zincblende GeC by GFN1-xTB (tight binding) => mean atomic volume 12.4 A^3/atom
Ba4Se3S (Pm-3m, #221) by GW (G0W0@PBE) => calculated bandgap 3.18 eV